crystal; symmetry; system; method; result; measured
AgAlTe2; R-3m, #166; -; SevenNet-l3i5 (machine-learned potential); "c44 4.22 GPa; Poisson's ratio (Hill) 0.420; isotropic aggregate VP 3.071 km/s; shear sound speed (polycrystalline) 1.137 km/s; Debye temperature (elastic) 130.9 K"; -
LiTaO3; R3; R3 order with 61% unlike pairs; MACE-MPA-0 (machine-learned potential); enthalpy of formation -2.74 eV per atom; LiTaO3 (hexagonal, R3c): formation enthalpy -1419.2 kJ/mol (298 K)